Compound & Case & Method & Length of its Al-Al bond to the surface (before the kick) [Å] & ⟨d(Al-F)⟩ to the surface before the kick [Å] & pre-kick F-Al surface-attachment bond length [Å] & Al-F bond length within the group before the kick [Å] & Total Bader charge of the group before recoil [e] & Bader charge on the kicked Al atom before the kick [e] \\
\hline
(110) surface of aluminum, initially bare, with 13.3 fluorine atoms added per square nanometer & recoil ejection of AlF from the surface, kick along the outward normal to the group AlF as a whole with ligands that it shared with its neighbours, which has 1 Al-Al, 5 Al-F and 1 F-Al bonds to the surface and whose Al lies 2.37 Å below the highest atom, 0.90 nm² cell at 0 K & r²SCAN & 2.85 & 1.83 & 1.96 & 1.77 & 1.71 & 2.56 \\